DFT results

1. orthorhombic YScIn2N4 (space group Pmm2), uniaxial [001] strain of -1%: PBEsol strain energy per atom 1.138 meV atom⁻¹, tension-positive uniaxial stress -2.852 GPa